## LaFe2Ge2 (space group I4/mmm), on the lattice of LaFe2Si2
PBE results
average DOS within approximately ±0.2 eV of the Fermi level: 0.831 states/eV per atom
direction-averaged ω$_{p}$: 3.326 eV
ħω_p,ab: 2.549 eV
c-axis Drude plasma frequency: 4.493 eV
orientationally averaged ρλ figure of merit: 14.35 10⁻¹⁶ Ω m²
basal-plane ρλ: 21.58 10⁻¹⁶ Ω m²

## AlB2-type CaGa$_{2}$
revPBE results
average DOS within approximately ±0.2 eV of the Fermi level: 0.466 states/eV per atom
mean Fermi speed: 5.817 10⁵ m/s

## RuCoNiSi6 (space group P3m1)
r²SCAN results
average DOS within approximately ±0.2 eV of the Fermi level: 0.305 states/eV per atom

## Co$_{2}$PdNi$_{2}$ (space group #166), pressure: 5 GPa
PBE results
average DOS within approximately ±0.2 eV of the Fermi level: 1.195 states/eV per atom
spin polarization around the Fermi energy: -72.51 %
largest local spin magnetic moment μ$_{spin}$: 1.747 μB